DFT results

formula; space group; theory; result
Mn2TiGe; No. 225; r²SCAN; "logarithmic volume derivative of the magnetic moment 1.22; bulk modulus 96.7 GPa"
CsSrUBr6; No. 163; r²SCAN+U; "absolute local spin moment on U including SOC 2.68 μ_B; net spin magnetic moment including spin–orbit interaction 2.90 μB per formula unit"
Na2CrMoO4; P2/m; r²SCAN+U; calculated smallest valence-to-conduction band separation at the same k-point 2.88 eV
Ca[B(OH)4]2; No. 2; r²SCAN+rVV10; "electron effective mass at 8° from [1−1−1] 0.51 m₀; electron effective mass at 9° from [01−1] 0.53 m₀; electron effective mass at 7° from the a axis 0.57 m₀"
Nd4FeOS6; P63mc; r²SCAN; "mean Nd Bader volume 18.2 Å³; mean Fe Bader volume 11.6 Å³; mean O Bader volume 13.2 Å³; mean S Bader volume 26.1 Å³"
CaIr2GaSi; No. 129; r²SCAN; "magnitude of the Ga quadrupole coupling constant 8.42 MHz; highest NQR transition frequency for Ga 4.21 MHz; EFG Vzz (Si) -2.36 ×10²¹ V/m²; ηQ(Si) 0.00"
PbS; No. 139; r²SCAN shifted to the HSE06 gap + SOC; "calculated absorption threshold measured from the band-gap energy 0.60 eV; threshold energy for direct absorption of 10 per micrometer 1.76 eV; direct-transition absorption coefficient α(589 nm) 14 per μm; photovoltaic efficiency limit of a 0.5 μm film from direct optical transitions 16.4 %"
TlCeBr4; No. 15; r²SCAN+U; "energy above the ground-state hull 49 meV/atom; mass per unit volume 4.81 g/cm³"
NaCeSn2Cl8; No. 2; r²SCAN+U; local magnetic moment on Ce 0.99 μ_B
AsSe; No. 19; r²SCAN+rVV10; energy offset between the first and second valence bands 0.03 eV
Ca2BiTaO6; No. 11; r²SCAN; "n(Bi 6s) per atom summed over filled states 1.7; DOS-weighted average of E − E_VBM over occupied Bi 6s states -8.75 eV; n(Bi 6p) per atom summed over filled states 1.3; DOS-weighted average of E − E_VBM over occupied Bi 6p states -5.20 eV; n(Ta 5d) per atom summed over filled states 2.4; DOS-weighted average of E − E_VBM over occupied Ta 5d states -5.26 eV"
Sc3Ag2Au; No. 123; r²SCAN; "wavelength of the reflectance dip 530 nm; reflectivity at the bottom of the spectral dip 28 %"
BiHfGe2O8; No. 119; r²SCAN; density of states at the Fermi level 0.19 per eV per atom
MnSc2UO8; Cmmm; HSE06; "calculated smallest valence-to-conduction band separation at the same k-point 2.97 eV; calculated band gap with SOC 2.68 eV"
Ba2SrCaAg; No. 123; r²SCAN; density of states at the Fermi level 0.78 per eV per atom
La6PdAu; No. 139; r²SCAN; ΔEf -0.38 eV atom⁻¹
Y6ScS8; No. 225; r²SCAN; "mean Y Bader volume 15.0 Å³; mean Sc Bader volume 10.8 Å³; mean S Bader volume 28.7 Å³"
Tl3LaTm2Te6; C2/m; r²SCAN+rVV10; average electron effective mass 0.70 m₀
Sc6AuGa3; P21/m; r²SCAN; "minimum scandium–gold bond distance d_min 2.66 Å; minimum scandium–gallium bond distance d_min 2.69 Å; minimum Sc–Sc interatomic distance 2.97 Å"
VMoRh6; No. 187; r²SCAN; "shear modulus G 144 GPa; Young modulus 371 GPa; Poisson's coefficient ν 0.29; mass per unit volume 11.6 g/cm³; bulk modulus 288 GPa; universal anisotropy factor AU 0.13"
Na3Cd2PdO6; C2/m; HSE06; largest unsigned sphere-projected magnetic moment among oxygen sites 0.33 μ_B
Ti6CoRh5; No. 65; r²SCAN; "minimum titanium–cobalt bond distance d_min 2.64 Å; minimum titanium–rhodium bond distance d_min 2.64 Å"
MoFeNiRh; No. 119; r²SCAN; "shear modulus G 106 GPa; Young modulus 276 GPa; Poisson's coefficient ν 0.31; mass per unit volume 10.1 g/cm³; bulk modulus 236 GPa; universal anisotropy factor AU 1.3"
RbK5Br6; C2/m; r²SCAN+rVV10; "C11 28.7 GPa; C12 9.1 GPa; C13 14.1 GPa; C22 28.7 GPa; C23 14.0 GPa; C33 23.6 GPa"